Simulation summary

We ran HSE06 on C_O–Ta_Hf in polar orthorhombic hafnia (Pca2_1) (charge 0, spin 1/2, on the O site with 3 Hf at a mean 2.10 Å, about C1 symmetry, nucleus: Hf with 6 O at 2.04 to 2.27 Å and 1 C at 2.24 Å, 2.24 Å from the atom with the most spin) (remark: hardly checked against measurements for such a metal; this charge is never the stable one; the electron may be partly the host's own; the isotropic part lacks core polarization) and found that its A_iso(¹⁷⁷Hf) is -11.5 MHz and its dipolar ¹⁷⁷Hf hyperfine coupling constant T (A∥ = a_iso + 2T) is 0.86 MHz.